According to r²SCAN+rVV10, TaIrTe4 (space group Cm) has a states at the Fermi level per eV per atom of its element (Ir 5d) of 0.021, a states at the Fermi level per eV per atom of its element (Ta 5d) of 0.14, a states at the Fermi level per eV per atom of its element (Te 5s) of 0.001 and a states at the Fermi level per eV per atom of its element (Te 5p) of 0.061.
According to r²SCAN, AlRu5Mg2P2 (space group P4/mbm) has a states at the Fermi level per eV per atom of its element (Ru 4d) of 0.93, a states at the Fermi level per eV per atom of its element (Al 3p) of 0.16 and a states at the Fermi level per eV per atom of its element (P 3p) of 0.099.
According to r²SCAN+U, Mn2MgSr3O7 (space group Pmm2) has a states at the Fermi level per eV per atom of its element (Sr 4d) of 0.005, a states at the Fermi level per eV per atom of its element (Mn 3d) of 0.16 and a states at the Fermi level per eV per atom of its element (O 2p) of 0.042.
At the r²SCAN level, SnPr3 (space group Pm-3m) shows a states at the Fermi level per eV per atom of its element (Pr 5d) of 1.40, a states at the Fermi level per eV per atom of its element (Sn 5s) of 0.023 and a states at the Fermi level per eV per atom of its element (Sn 5p) of 0.35.
At the r²SCAN level, Zn8Au5Rh (space group I-4) shows a states at the Fermi level per eV per atom of its element (Rh 4d) of 0.51, a states at the Fermi level per eV per atom of its element (Au 5d) of 0.052 and a states at the Fermi level per eV per atom of its element (Zn 3d) of 0.008.
According to r²SCAN+U+rVV10, Cu2MnCl5 (space group Cm) has a states at the Fermi level per eV per atom of its element (Cu 3d) of 0.091, a states at the Fermi level per eV per atom of its element (Mn 3d) of 0.001 and a states at the Fermi level per eV per atom of its element (Cl 3p) of 0.016.
At the r²SCAN level, Mn2PuGdAs2O2 (space group P4mm) shows a states at the Fermi level per eV per atom of its element (Gd 5d) of 0.007, a states at the Fermi level per eV per atom of its element (Gd 4f) of 0.011, a states at the Fermi level per eV per atom of its element (Pu 6d) of 0.031, a states at the Fermi level per eV per atom of its element (Pu 5f) of 1.11, a states at the Fermi level per eV per atom of its element (Mn 3d) of 0.020 and a states at the Fermi level per eV per atom of its element (As 4s) of 0.00.
According to r²SCAN+rVV10, Nb3BiTe3 (space group P6_3/m) has a states at the Fermi level per eV per atom of its element (Bi 6s) of 0.011, a states at the Fermi level per eV per atom of its element (Bi 6p) of 0.27, a states at the Fermi level per eV per atom of its element (Nb 4d) of 0.61, a states at the Fermi level per eV per atom of its element (Te 5s) of 0.005 and a states at the Fermi level per eV per atom of its element (Te 5p) of 0.12.
According to r²SCAN, CeAuAl (space group Pnma) has a states at the Fermi level per eV per atom of its element (Ce 5d) of 0.95, a states at the Fermi level per eV per atom of its element (Ce 4f) of 0.84, a states at the Fermi level per eV per atom of its element (Au 5d) of 0.10 and a states at the Fermi level per eV per atom of its element (Al 3p) of 0.71.
At the r²SCAN level, Au3Pd2 (space group Cmcm) shows a states at the Fermi level per eV per atom of its element (Pd 4d) of 0.32 and a states at the Fermi level per eV per atom of its element (Au 5d) of 0.077.
At the r²SCAN level, WTi2C3 (space group C2/m) shows a states at the Fermi level per eV per atom of its element (Ti 3d) of 0.36, a states at the Fermi level per eV per atom of its element (W 5d) of 0.56 and a states at the Fermi level per eV per atom of its element (C 2p) of 0.15.
At the r²SCAN level, Ga4Mn8CN3 (space group P-3m1) shows a states at the Fermi level per eV per atom of its element (Mn 3d) of 0.59, a states at the Fermi level per eV per atom of its element (Ga 4s) of 0.080, a states at the Fermi level per eV per atom of its element (Ga 4p) of 0.24, a states at the Fermi level per eV per atom of its element (C 2p) of 0.12 and a states at the Fermi level per eV per atom of its element (N 2p) of 0.20.
At the r²SCAN level, WCr4Ga (space group F-43m) shows a states at the Fermi level per eV per atom of its element (W 5d) of 0.28, a states at the Fermi level per eV per atom of its element (Cr 3d) of 0.66, a states at the Fermi level per eV per atom of its element (Ga 4s) of 0.020 and a states at the Fermi level per eV per atom of its element (Ga 4p) of 0.085.
According to r²SCAN, IrCr2 (space group Fd-3m) has a states at the Fermi level per eV per atom of its element (Cr 3d) of 0.66 and a states at the Fermi level per eV per atom of its element (Ir 5d) of 0.47.
According to r²SCAN+rVV10, CrMn2Te6 (space group P-31m) has a states at the Fermi level per eV per atom of its element (Mn 3d) of 0.082, a states at the Fermi level per eV per atom of its element (Cr 3d) of 0.10, a states at the Fermi level per eV per atom of its element (Te 5s) of 0.004 and a states at the Fermi level per eV per atom of its element (Te 5p) of 0.33.
At the r²SCAN level, BaN4 (space group P-1) shows a states at the Fermi level per eV per atom of its element (Ba 5d) of 0.29 and a states at the Fermi level per eV per atom of its element (N 2p) of 0.46.
At the r²SCAN level, Al7Sr2Si (space group P-4m2) shows a states at the Fermi level per eV per atom of its element (Sr 4d) of 0.17, a states at the Fermi level per eV per atom of its element (Al 3p) of 0.18 and a states at the Fermi level per eV per atom of its element (Si 3p) of 0.21.
According to r²SCAN+rVV10, SnHg2Cs2Br4 (space group I4/mmm) has a states at the Fermi level per eV per atom of its element (Hg 5d) of 0.002, a states at the Fermi level per eV per atom of its element (Sn 5s) of 0.022, a states at the Fermi level per eV per atom of its element (Sn 5p) of 0.11 and a states at the Fermi level per eV per atom of its element (Br 4p) of 0.009.
According to r²SCAN, Hf5InS8 (space group C2/m) has a states at the Fermi level per eV per atom of its element (In 5s) of 0.033, a states at the Fermi level per eV per atom of its element (In 5p) of 0.44, a states at the Fermi level per eV per atom of its element (Hf 5d) of 1.06 and a states at the Fermi level per eV per atom of its element (S 3p) of 0.11.
At the r²SCAN level, PdLa2Si3 (space group Fmmm) shows a states at the Fermi level per eV per atom of its element (La 5d) of 1.10, a states at the Fermi level per eV per atom of its element (La 4f) of 0.086, a states at the Fermi level per eV per atom of its element (Pd 4d) of 0.23 and a states at the Fermi level per eV per atom of its element (Si 3p) of 0.28.
At the r²SCAN level, Mn2YBC (space group Cm) shows a states at the Fermi level per eV per atom of its element (Y 4d) of 0.18, a states at the Fermi level per eV per atom of its element (Mn 3d) of 0.44, a states at the Fermi level per eV per atom of its element (B 2p) of 0.14 and a states at the Fermi level per eV per atom of its element (C 2p) of 0.10.
At the r²SCAN level, Sn2PtBa2 (space group C2/m) shows a states at the Fermi level per eV per atom of its element (Ba 5d) of 0.47, a states at the Fermi level per eV per atom of its element (Pt 5d) of 0.28, a states at the Fermi level per eV per atom of its element (Sn 5s) of 0.022 and a states at the Fermi level per eV per atom of its element (Sn 5p) of 0.53.
According to r²SCAN+rVV10, Bi2La6AsSe3 (space group C2/m) has a states at the Fermi level per eV per atom of its element (Se 4p) of 0.050.
According to r²SCAN, In3Ca7O2 (space group Cmmm) has a states at the Fermi level per eV per atom of its element (Ca 3d) of 0.26, a states at the Fermi level per eV per atom of its element (In 5s) of 0.009, a states at the Fermi level per eV per atom of its element (In 5p) of 0.50 and a states at the Fermi level per eV per atom of its element (O 2p) of 0.005.